hydroxylated hexagonal La2O3(0001) (10.0 OH/nm²), O atom (in C3H8AlO2; bonded to H and Al; accepting an H bond from O) of the adsorbed product of the step O-AlMe(OiPr)* + H2O → O-Al(OH)(OiPr)* + CH4 (earlier: AlMe2(OiPr) monomer binds at O-H and loses Me as CH4), at a coverage of 0.83/nm² by PBEsol ΔSCF on r2SCAN+rVV10 geometries (remark: not checked against measurements; one of several forms of this termination; the surface is metastable, as it has a lower form; the product may have lower forms; a little less sure, as it converged slowly) -> O 1s CLS relative to O coordinated to 2 H in an isolated H2O molecule -4.12 eV